Simulation summary

With r2SCAN meta-GGA, we obtain for Ag9Zn2Al (P4/mmm) a states at the Fermi level per eV per atom of its element (Ag 4d) of 0.046, a states at the Fermi level per eV per atom of its element (Zn 3d) of 0.004 and a states at the Fermi level per eV per atom of its element (Al 3p) of 0.59.
Calculations on Sc4PtAg3 (P4/mmm) with r2SCAN meta-GGA yield a states at the Fermi level per eV per atom of its element (Sc 3d) of 0.84, a states at the Fermi level per eV per atom of its element (Pt 5d) of 0.20 and a states at the Fermi level per eV per atom of its element (Ag 4d) of 0.071.
With r2SCAN meta-GGA, we obtain for Zr2Rh3Si4 (Cmce) a states at the Fermi level per eV per atom of its element (Zr 4d) of 0.58, a states at the Fermi level per eV per atom of its element (Rh 4d) of 0.26 and a states at the Fermi level per eV per atom of its element (Si 3p) of 0.16.
With r2SCAN meta-GGA, we obtain for Eu2AgSi3 (Fddd) a states at the Fermi level per eV per atom of its element (Eu 5d) of 0.25, a states at the Fermi level per eV per atom of its element (Eu 4f) of 0.99, a states at the Fermi level per eV per atom of its element (Ag 4d) of 0.026 and a states at the Fermi level per eV per atom of its element (Si 3p) of 0.13.